Simulation summary

Q: What does r²SCAN molecular dynamics give for the recoil ejection of H from the surface of HCl-modified α-quartz SiO2(0001) (initially bare, siloxane-bridged, 3.5 HCl/nm²) (T = 0 K, cell area A = 1.44 nm², outward recoil ⊥ surface, outermost H bound to 1 surface O) (remark: not checked against measurements)?
A: The outward kinetic energy left to the H once it has escaped (estimated after a recoil of 5.906 eV) is 0.23 eV and the outward kinetic energy left to the H once it has escaped (estimated after a recoil of 7.933 eV) is 2.30 eV.

Q: What does r²SCAN molecular dynamics give for the recoil ejection of H from the surface of p(2×2)-reconstructed Si(100) slab (initially adsorbate-free, tilted dimers) with H added at a surface density of 5.1 nm⁻² (T = 0 K, cell area A = 1.18 nm², outward recoil ⊥ surface, outermost H bound to 1 surface Si) (remark: not checked against measurements)?
A: The outward kinetic energy left to the H once it has escaped (estimated after a recoil of 3.707 eV) is 0.09 eV and the outward kinetic energy left to the H once it has escaped (estimated after a recoil of 5.208 eV) is 1.64 eV.